Computed values

compound; space group; system; theory; remark; result
orthorhombic RhSi; No. 62; free-standing (001) nanofilm (thickness 0.32 nm), 4 atomic planes, both surfaces ending in Si 0.93 Å above the adjacent Rh plane as cut; RPBE on rescaled r2SCAN geometries; "the relaxation wasn't fully converged; functionals differ widely on its moments"; density of states at the Fermi level 1.18 states/(eV atom)
wurtzite Al0.67Sc0.33N with Mg on 8.33% of the cation sites and O on 8.33% of the anion sites; -; stress-free, one quasi-random Al28Sc16Mg4N44O4 cell; HSE; -; "static permittivity perpendicular to c (at fixed strain) 9.10; static permittivity along c (at fixed strain) 14.15"
RuCl(CO)3 adsorbed on Al-terminated RuAl(100); -; -; rev-vdW-DF2; some starts fell apart, so it may be short-lived; "longest Ru-C bond length within the adsorbate 2.08 Å; longest C-O bond length within the adsorbate 1.41 Å; Ru-Cl bond length within the adsorbate 2.61 Å"
the gas-phase reaction PtCl → Pt + Cl; -; -; PBE0-D3(BJ); spin-orbit coupling is treated only roughly; "Pt-Cl distance to the leaving ligand in the reactant 2.141 Å; total Wiberg-Mayer bond order to the leaving ligand 1.13; relaxed force constant of the bond that breaks 281 N/m; Bader charge on the leaving ligand in the reactant -0.30 e; electronic dissociation energy to unrelaxed fragments 324 kJ/mol"
cyclo[CH₂CH₂CH₂CHCH]* → cyclo[CH₂CH₂CHCHCH]* + H* on Rh(211); -; -; RPBE//rev-vdW-DF2; -; "activation barrier from the adsorbed reactant 0.34 eV; energy of the transition state relative to the gas-phase reactant -0.37 eV"
aqueous cleavage of the Si-O bond of Si(OH)2(O⁻)-OSiH3 (a cluster model of SiO2 in an alkali) by water (helped by H3PO4); -; extra explicit waters: 3, etchant: 1 M, mechanism: associative; ωB97M-V/SMD//B3LYP-D4; this method missed its lab check; "gas-phase electronic part of the Gibbs energy barrier at 25 °C 40.6 kJ/mol; continuum solvation part of the Gibbs energy barrier at 25 °C 12.5 kJ/mol; zero-point part of the Gibbs energy barrier at 25 °C -0.6 kJ/mol; thermal enthalpy part of the Gibbs energy barrier at 25 °C -1.9 kJ/mol; entropic (-TΔS) part of the Gibbs energy barrier at 25 °C 5.8 kJ/mol"
amorphous In-Ga oxide (In:Ga = 2:1); -; O atom (bonded to 3 In and 1 Ga at 1.95 to 2.18 Å), defect-free, quenched sample 2; HSE06 on r2SCAN geometries; "such values missed their lab check; a learned potential made the glass"; quadrupole coupling C_Q of ¹⁷O -1.73 MHz
H-terminated Ge(110) except at the reaction site; -; reaction AsH3(g) → AsH2* + H* (dissociative adsorption) at two bonded surface atoms (bare Ge and bare Ge), A = 1.36 nm² per surface cell; r2SCAN+rVV10; -; "zero-point correction to the activation barrier (from the adsorbed state) -0.10 eV; zero-point correction to the transition-state energy (relative to the separated reactants) -0.04 eV; zero-point correction to the adsorption energy before reaction 0.06 eV; zero-point correction to the reaction energy (from the separated reactants to the product) 0.05 eV"
non-crystalline In–Ga–Zn oxide with [In]:[Ga]:[Zn] = 3:1:1; -; "Zn atom (bonded to 4 O; 3.94 Å from the defect) at an O vacancy holding one H (charge -1; as H on metal; the missing O was bonded to 2 In and 2 Zn; nearest metals Ga at 1.6 Å, In at 1.6 Å, Zn at 2.1 Å, Ga at 3.2 Å and Zn at 3.4 Å)"; HSE06 on r2SCAN geometries; "such values missed their lab check; a learned potential made the glass; it may ionize in a larger cell; metals trap two of the electrons, and in HSE06 such forms are almost never as stable as charge +1; the sign means little, as η is near 1"; quadrupole coupling C_Q of ⁶⁷Zn -13.0 MHz
InGaZnO₄ in a low-density amorphous state at 4.75 g/cm³; -; "O atom (bonded to 1 In, 1 Ga and 1 Zn; 3.54 Å from the defect) at interstitial H (charge -1; as a hydroxyl; nearest metals Ga at 2.3 Å, In at 2.6 Å, Zn at 3.0 Å, Ga at 3.1 Å and In at 3.1 Å)"; r²SCAN; "such values missed their lab check; a learned potential made the glass; metals trap two of the electrons, and in HSE06 such forms are almost never as stable as charge +1"; "quadrupole coupling C_Q of ¹⁷O 4.79 MHz; field-gradient asymmetry η 0.56"
4H-SiC; P63mc; vacancy of Si next to interstitial F, 4H polytype, charge -1, spin 1, on the hexagonal site of Si, about Cs symmetry, nucleus: F with 1 C at 1.43 Å, part of the defect, 2.41 Å from the atom with the most spin; HSE; in a test radical the isotropic part was over 25% off the all-electron value; "principal ¹⁹F hyperfine value (smallest in size) -52.6 MHz; principal ¹⁹F hyperfine value (middle in size) -53.2 MHz; principal ¹⁹F hyperfine value (largest in size) -145 MHz; core-polarization part of the isotropic ¹⁹F hyperfine coupling -58.4 MHz"
amorphous In-Ga-Zn oxide (In:Ga:Zn = 5:1:6); -; O atom (bonded to 1 In and 2 Zn at 1.97 to 2.09 Å), defect-free, quenched sample 3; r²SCAN; "such values missed their lab check; a learned potential made the glass; the sign means little, as η is near 1"; "quadrupole coupling C_Q of ¹⁷O 2.53 MHz; field-gradient asymmetry η 0.95"
SiClI adsorbed on Ni-terminated δ-Ni₂Si(100) (axes b < a < c); -; -; rev-vdW-DF2; an adsorbate has partly split; "shortest bond from adsorbate Si to surface Ni 2.18 Å; shortest bond from adsorbate Si to surface Si 2.89 Å; shortest bond from adsorbate I to surface Ni 2.58 Å; Cl-Si bond length within the adsorbate 2.08 Å; Si-I bond length within the adsorbate 3.04 Å"
ferroelectric orthorhombic HfO₂; -; V(O)-C(O) associate, minimum-energy configuration at every charge state; HSE; not checked against measurements; "relaxation volume (charge -2, Fermi level at the valence band top) 5.8 Å³; relaxation volume (charge -2, Fermi level at the conduction band bottom) 3.0 Å³; slope of the formation energy with tensile biaxial strain in the (001) plane (charge -2, Fermi level at the valence band top) -137 meV/%; slope of the formation energy with tensile strain under uniaxial stress along [100] (charge -2, Fermi level at the valence band top) 3 meV/%"
Ca-Hf co-doped h-BN-like Al₀.₆₇Sc₀.₃₃N (2.08% Ca, 2.08% Hf of cation sites), constrained to be planar; -; no applied stress, one SQS realization with cell contents Al₃₀Sc₁₆HfCaN₄₈; HSE06 on r2SCAN+rVV10 geometries; not checked against measurements; energy relative to the wurtzite phase 68.5 meV per formula unit
bare Si(100), with buckled dimers (p(2×2)) versus dried amorphous SiO2, with strained, exposed Si and 1.4 free OH per nm²; -; initial uptake of SiH4 with no inhibitor, precursor partial pressure 10 Pa; transition-state theory on HSE06-D3(BJ)//r2SCAN+rVV10 (no better than guessing on published processes); "r2SCAN+rVV10 missed its lab check on sticking probabilities; first steps on ideal surfaces, not a film's selectivity; one patch of a glass that a learned potential made; the limits are for a further step that takes 1 s or no time; the slab has a lower form; this approach missed its lab check on selectivity"; "lower limit of log10 of the uptake rate on bare Si over that on dried SiO2 (400 °C) 2.4; lower limit of log10 of the uptake rate on bare Si over that on dried SiO2 (500 °C) 2.0; lower limit of log10 of the uptake rate on bare Si over that on dried SiO2 (600 °C) 1.0; upper limit of log10 of the uptake rate on bare Si over that on dried SiO2 (400 °C) 4.3; upper limit of log10 of the uptake rate on bare Si over that on dried SiO2 (500 °C) 5.4; upper limit of log10 of the uptake rate on bare Si over that on dried SiO2 (600 °C) 5.4"
dissociative electron capture by gaseous Mo(OAc)₃ to form the Mo(OAc)₂⁻ anion and neutral OAc; -; -; PBE0-D3(BJ)//ωB97X-D3(BJ); "not checked against measurements; a ground state's spin is unsure"; thermochemical threshold energy at 0 K 3.64 eV
non-crystalline In–Ga–Zn oxide with [In]:[Ga]:[Zn] = 4:1:1; -; "O atom (bonded to 3 In; 3.50 Å from the defect) at an O vacancy (charge 0; the missing O was bonded to 2 In and 1 Ga; nearest metals In at 1.6 Å, In at 1.8 Å, Ga at 2.8 Å, In at 3.2 Å and In at 3.9 Å)"; HSE06 on r2SCAN geometries; "such values missed their lab check; a learned potential made the glass; includes a lasting rearrangement of the glass"; quadrupole coupling C_Q of ¹⁷O 5.93 MHz
interstitial Al in amorphous SiOCN containing 11% H; -; in the +1 charge state, mean over the most stable site of each cell; r²SCAN; the glass is a bond-switching model; "Bader charge of Al 2.38 e; net spin moment 0 μB"
gas-phase reaction between MoO₂Cl₂ and SiCl₃ yielding MoO₂Cl and SiCl₄ by abstraction; -; -; r2SCAN-D4//ωB97X-D3(BJ); the same calculation in ωB97M-V missed its lab check on activation energies; activation enthalpy at 298 K (from separated reactants, doublet path) -0.9 kJ/mol
gas-phase ion-pair formation e⁻ + Hf(NMe2)3(OiPr) → Hf(NMe2)2(OiPr)⁺ + NMe2⁻ + e⁻; -; -; r2SCAN-D4//ωB97X-D3(BJ); not checked against measurements; thermochemical threshold energy at 0 K 8.82 eV
CuAu-ordered Ga₀.₅Al₀.₅As; No. 115; Mo(Al) center, chemically ordered alloy; r²SCAN; -; "Bader charge of the Mo atom (defect charge +1) 0.95 e; Bader charge of the Mo atom (defect charge -1) 0.70 e"
the gas-phase dissociative electron attachment e⁻ + IrCl(PF3) → Ir(PF3)⁻ + Cl; -; -; r2SCAN-D4//ωB97X-D3(BJ); "not checked against measurements; includes a large, rough spin-orbit shift; a ground state's spin is unsure"; thermochemical threshold energy at 0 K 2.26 eV
dissociative electron attachment to gas-phase SiCl₂(NiPr₂) yielding Cl⁻ and SiCl(NiPr₂); -; -; r2SCAN-D4//ωB97X-D3(BJ); not checked against measurements; thermochemical threshold energy at 0 K -0.58 eV